First-principles data

Within HSE06, neutral antisite Sn on the S sublattice (Sn_S) (site 4 of 4) in Pt2SnTiS8 [#10] (24-atom host supercell) (remark: doubtful: the moment doesn't fit the electron count, so bands are partly filled on this k-mesh) is found to have a calculated gap between the highest occupied and lowest unoccupied levels of 0.000 eV, a total spin moment per cell of 0.750 Bohr magnetons and a maximum site-projected spin moment of 0.397 Bohr magnetons.
Sc substituting for Cd in Cu2CdGeTe4 [I-42m] (1 in 4) was studied in r2SCAN, where its calculated gap between the highest occupied and lowest unoccupied levels equals 0.000 eV.
Within HSE06, a Ti atom occupying a Bi lattice site (Ti_Bi) in GeBi2Se4 [#166] (substitution level 1/8) is found to have a calculated gap between the highest occupied and lowest unoccupied levels of 0.676 eV, a total spin moment per cell of 1 Bohr magnetons and a maximum site-projected spin moment of 0.927 Bohr magnetons.
Sn2Pb2SeTe3 [#1] was studied in PBEsol, where its calculated gap between the highest occupied and lowest unoccupied levels equals 0.140 eV.
Bi substituting for Sb (site 1 of 3) in SbTe [P-3m1] (1 in 24) was studied in HSE06+D3(BJ), where its calculated gap between the highest occupied and lowest unoccupied levels equals 0.035 eV.
Within rVV10, Mn substituting for Cu in CuAsSe2 [Pnma] (12.5% Mn) (remark: doubtful: the moment doesn't fit the electron count, so bands are partly filled on this k-mesh) is found to have a calculated gap between the highest occupied and lowest unoccupied levels of 0.000 eV.
A neutral P vacancy (site 1 of 2) in BaCdP2O7 [P-1] (44-atom cell) was studied in PBEsol, where its calculated gap between the highest occupied and lowest unoccupied levels equals 1.111 eV.
Within HSE06, a Si atom occupying an As lattice site (Si_As) (site 3 of 6) in GaBAs2 [#156] (substitution level 1/24) is found to have a calculated gap between the highest occupied and lowest unoccupied levels of 0.000 eV.
Within r2SCAN, a neutral I-on-Pd antisite defect in PdCs₂I₂Br₄ [I4/mmm, #139] (36-atom supercell) is found to have a calculated gap between the highest occupied and lowest unoccupied levels of 0.000 eV.
Within HSE06, S substituting for P (site 2 of 5) in In6AlP5Sb2 [R3m] (5% S) is found to have a calculated gap between the highest occupied and lowest unoccupied levels of 0.000 eV.
A neutral B vacancy in Na3BS3 [C2/c] (28-atom cell) was studied in HSE06, where its calculated gap between the highest occupied and lowest unoccupied levels equals 0.000 eV.
A Cd atom occupying a Hg lattice site (Cd_Hg) (site 5 of 5) in Hg5SeTe4 [#8] (substitution level 1/15) was studied in r2SCAN, where its calculated gap between the highest occupied and lowest unoccupied levels equals 0.000 eV.